{"formula": "PbMg2SeTe2", "sg": "#44", "case": "-1% [010] uniaxial strain", "xc": "PBEsol", "strain-induced change in total energy [meV/atom]": 0.208, "applied uniaxial stress (σ > 0 for tension) [GPa]": -0.191}
{"formula": "TiTaWCo9", "sg": "#156", "case": "uniaxially strained by +2.4% along [0001], zero transverse strain", "xc": "r2SCAN", "remark": "doubtful", "strain-induced change in total energy [meV/atom]": 9.851}
{"formula": "YSc4N5", "sg": "#12", "case": "-1% equibiaxial strain in (001)", "xc": "PBEsol", "strain-induced change in total energy [meV/atom]": 3.601, "average in-plane stress (tensile positive) [GPa]": -4.694}
{"formula": "8H-silicon carbide", "case": "(0001) in-plane biaxial strain of +2%, no out-of-plane cell relaxation", "xc": "GFN1-xTB (tight binding)", "strain-induced change in total energy [meV/atom]": 14.13, "average in-plane stress (tensile positive) [GPa]": 9.618}
{"formula": "ordered Sn0.5Ge0.5O2", "sg": "#65", "case": "-1.5% [010] uniaxial strain", "xc": "r2SCAN", "strain-induced change in total energy [meV/atom]": 3.724, "applied uniaxial stress (σ > 0 for tension) [GPa]": -7.048}
{"formula": "Ag9InSn2", "sg": "#187", "case": "-1.2% equibiaxial strain in (11-20)", "xc": "PET-OMat-S (machine-learned potential)", "strain-induced change in total energy [meV/atom]": 1.147, "average in-plane stress (tensile positive) [GPa]": -0.709}
{"formula": "Hf2ZrTaO8", "sg": "#25", "case": "+1% equibiaxial strain in (001)", "xc": "MACE-MPA-0 (machine-learned potential)", "strain-induced change in total energy [meV/atom]": 3.931, "average in-plane stress (tensile positive) [GPa]": 5.535}
{"formula": "Ag3AuIn4N4I4", "sg": "#5", "case": "+1.2% [010] uniaxial strain", "xc": "PBEsol", "strain-induced change in total energy [meV/atom]": 0.516, "applied uniaxial stress (σ > 0 for tension) [GPa]": 0.552}
{"formula": "tungsten digermanide", "sg": "#139", "case": "+4.5% shear deformation between [100] and [001]", "xc": "PET-MAD-S 1.6 (machine-learned potential)", "strain-induced change in total energy [meV/atom]": 13.32, "tangential stress [GPa]": 6.394}
{"formula": "NbTi2Si2Ge", "sg": "#10", "case": "+3% equibiaxial strain in (001)", "xc": "PET-MAD-S 1.6 (machine-learned potential)", "strain-induced change in total energy [meV/atom]": 18.69, "average in-plane stress (tensile positive) [GPa]": 6.411}
{"formula": "CdZnTe2", "sg": "R3m", "case": "+1% biaxial strain in the (0001) plane", "xc": "bond-order (force field)", "strain-induced change in total energy [meV/atom]": 1.756, "average in-plane stress (tensile positive) [GPa]": 0.875}
{"formula": "EuBi2O4Br", "sg": "P4/mmm", "case": "-1.2% biaxial strain in the (001) plane", "xc": "PET-OMat-S (machine-learned potential)", "strain-induced change in total energy [meV/atom]": 3.250, "average in-plane stress (tensile positive) [GPa]": -2.385}
{"formula": "BiSb", "sg": "R3m", "case": "+4.5% uniaxial strain along [0001], other dimensions held", "xc": "LDA", "strain-induced change in total energy [meV/atom]": 8.756, "applied uniaxial stress (σ > 0 for tension) [GPa]": 2.018}
{"formula": "layered perovskite distrontium ruthenate", "case": "-1.5% equibiaxial strain in (001)", "xc": "MACE-MPA-0 (machine-learned potential)", "strain-induced change in total energy [meV/atom]": 4.046, "average in-plane stress (tensile positive) [GPa]": -3.272}
{"formula": "LuNbP2I2", "sg": "#6", "case": "+3% equibiaxial strain in (100)", "xc": "PBE+D3(BJ)", "strain-induced change in total energy [meV/atom]": 13.29, "average in-plane stress (tensile positive) [GPa]": 2.651}
{"formula": "MgZn5O6", "sg": "P3m1", "case": "+3% uniaxial strain along [1-100], other dimensions held", "xc": "PBEsol", "strain-induced change in total energy [meV/atom]": 6.418, "applied uniaxial stress (σ > 0 for tension) [GPa]": 5.908}
{"formula": "Sn2GePb5", "sg": "#25", "case": "+1% equibiaxial strain in (001)", "xc": "MACE-MPA-0 (machine-learned potential)", "strain-induced change in total energy [meV/atom]": 0.540, "average in-plane stress (tensile positive) [GPa]": 0.229}
{"formula": "SnSi2O6", "sg": "#21", "case": "+2.4% [010] uniaxial strain", "xc": "rigid-ion Morse (force field)", "strain-induced change in total energy [meV/atom]": 2.102, "applied uniaxial stress (σ > 0 for tension) [GPa]": 1.747}
{"formula": "Ge3Si5C4", "sg": "Pm", "case": "+1.6% biaxial strain in the (100) plane", "xc": "r2SCAN", "remark": "doubtful", "strain-induced change in total energy [meV/atom]": 4.499}
{"formula": "Au3Ag2In2Sn2", "sg": "Imm2", "case": "-2.25% biaxial strain in the (100) plane", "xc": "SevenNet-0 (machine-learned potential)", "strain-induced change in total energy [meV/atom]": 2.597, "average in-plane stress (tensile positive) [GPa]": -0.832}
{"formula": "α-nickel monosulfide", "sg": "#194", "case": "-0.75% [1-100] uniaxial strain", "xc": "PET-OMat-S (machine-learned potential)", "strain-induced change in total energy [meV/atom]": 0.150, "applied uniaxial stress (σ > 0 for tension) [GPa]": -0.432}
{"formula": "SnPb2Si3Ge6", "sg": "P31m", "case": "-1.6% biaxial strain in the (0001) plane", "xc": "PET-OMat-S (machine-learned potential)", "strain-induced change in total energy [meV/atom]": 4.379, "average in-plane stress (tensile positive) [GPa]": -1.672}
{"formula": "ordered Nb0.5Ta0.5N", "sg": "#187", "case": "(0001) in-plane biaxial strain of -1.5%, no out-of-plane cell relaxation", "xc": "PET-OMAD-S (machine-learned potential)", "strain-induced change in total energy [meV/atom]": 11.17, "average in-plane stress (tensile positive) [GPa]": -11.88}
{"formula": "Mo4S4Se3Te", "sg": "#156", "case": "+1.5% equibiaxial strain in (0001)", "xc": "PBE+D3(BJ)", "strain-induced change in total energy [meV/atom]": 5.818, "average in-plane stress (tensile positive) [GPa]": 3.352}
{"formula": "ordered In0.5Ga0.5Se", "sg": "#23", "case": "+2% equibiaxial strain in (001)", "xc": "PBE", "strain-induced change in total energy [meV/atom]": 3.471, "average in-plane stress (tensile positive) [GPa]": 1.060}
{"formula": "Ge5Si", "sg": "Imm2", "case": "-1% uniaxial strain along [100]", "xc": "GFN1-xTB (tight binding)", "strain-induced change in total energy [meV/atom]": 0.759, "applied uniaxial stress (σ > 0 for tension) [GPa]": -1.012}
{"formula": "Zr4Al2SbP", "sg": "#6", "case": "+1.5% equibiaxial strain in (001)", "xc": "MACE-MPA-0 (machine-learned potential)", "strain-induced change in total energy [meV/atom]": 4.875, "average in-plane stress (tensile positive) [GPa]": 2.634}
{"formula": "ZnCdW2O8", "sg": "#3", "case": "+0.8% [100] uniaxial strain", "xc": "SevenNet-l3i5 (machine-learned potential)", "strain-induced change in total energy [meV/atom]": 0.280, "applied uniaxial stress (σ > 0 for tension) [GPa]": 0.911}
{"formula": "Pb2ZrTiO6", "sg": "Pmm2", "case": "-1.5% biaxial strain in the (001) plane", "xc": "PBE", "strain-induced change in total energy [meV/atom]": 1.858, "average in-plane stress (tensile positive) [GPa]": -1.266}
{"formula": "Ga2AlP3", "sg": "#119", "case": "-1.6% equibiaxial strain in (001)", "xc": "PBE", "strain-induced change in total energy [meV/atom]": 4.718, "average in-plane stress (tensile positive) [GPa]": -2.224}
{"formula": "K2SeBr6", "sg": "Fm-3m", "case": "-2% uniaxial strain along [110]", "xc": "MACE-MPA-0+D3(BJ) (machine-learned potential)", "strain-induced change in total energy [meV/atom]": 0.938, "applied uniaxial stress (σ > 0 for tension) [GPa]": -0.506}
{"formula": "alpha-silicon nitride", "case": "-0.5% [0001] uniaxial strain", "xc": "GFN1-xTB (tight binding)", "strain-induced change in total energy [meV/atom]": 0.222, "applied uniaxial stress (σ > 0 for tension) [GPa]": -1.352}